Computed values

DFT-HSE06 gives the (110) surface of V3W in Fm-3m (10.6 Å film) a work function of 4.94 eV.
DFT-PBEsol predicts that a GaPdU(101̄0) slab in P6̄2m, #189 (17.6 Å thick film) has a work function of 3.34 eV.
DFT-PBEsol gives the (001) surface of ScPtGe in Pnma (14.8 Å film) a work function of 3.55 eV.
TM predicts that the (100) surface of AgAl3 in P4/nmm (7.2 Å film) has a work function of 4.13 eV.
HSEsol predicts that a (010)-oriented film of Zn₂CuRh₃ (around 13 Å thick, {110} surface in the parent cubic setting, substitutional Au on the outermost Cu sites) has a work function of 5.27 eV.
DFT-HSE06 predicts that a Pt₄Ta₃(110) slab in I4/mmm, #139 (9.5 Å thick film) has a work function of 4.89 eV.
r2SCAN+SOC predicts that an InMgLi₂(110) slab in Fm3̄m, #225 (11.7 Å thick film) has a work function of 3.78 eV.
DFT-HSE06 predicts that a (010)-oriented film of InTi₅ (~12 Å thick) has a work function of 3.94 eV.
DFT-r2SCAN predicts that S substituting for Se (next to 2 Sn and 1 V) in a sheet of VSnSe4 (12.5% S) has a work function of 5.86 eV.
DFT-HSE06 predicts that an AuPtCa₂(010) slab in P2₁/m, #11 (4.4 Å thick film) has a work function of 3.11 eV.
DFT-r2SCAN gives a (110)-oriented film of Ni₅V (thickness ≈ 9 Å, indexed as {311} in the underlying cubic cell) a work function of 4.79 eV.
vdW-DF-cx gives a (100)-oriented film of AlMo (roughly 8 Å in thickness, outermost Al sites occupied by Ti) a work function of 3.53 eV.
HSE12s predicts that an AlCoTi(001) slab in Cmcm, #63 (4.0 Å thick film) has a work function of 4.09 eV.
HSE12s+SOC gives the (100) surface of WMoCr in P4/nmm (4.6 Å film) a work function of 3.86 eV.
DFT-HSE06 gives the (10-10) surface of NiZn2Al6 in P-62m (17.9 Å film) (remark: doubtful) a work function of 4.46 eV.
DFT (LDA) gives a (0001) film of Ca2Mg4Zn (about 15 Å thick (on the ordered crystal's own axes)) a work function of 3.86 eV.